When *MoOI2 → *MoI2 + *O over Mo(110) is calculated with harmonic transition-state theory on RPBE//rev-vdW-DF2 (remark: a bond is so stretched that an adsorbate may be little more than its pieces; the saddle has no imaginary mode on a rigid slab), the log10 k_b (s⁻¹ per site, unit coverages) at 300 °C is 6.1. When Mo(OH)Cl4(ads) → MoCl4(ads) + OH(ads) on Si-terminated t-MoSi2(112) is calculated with harmonic transition-state theory on rev-vdW-DF2 (remark: this method missed its lab check on barriers; no saddle was found on the path; further bonds break past the saddle), the log10 k_b (s⁻¹ per site, unit coverages) at 300 °C is 9.7. When *SiF(CH3)3 → *Si(CH3)3 + *F over Ru(0001) is calculated with harmonic transition-state theory on RPBE//rev-vdW-DF2 (remark: a lower path, on which other bonds change too, may exist; only an estimate, as no saddle converged), the log10 k_b (s⁻¹ per site, unit coverages) at 300 °C is 6.2 and the log10 of the reactive sticking probability at 300 °C is -21.5.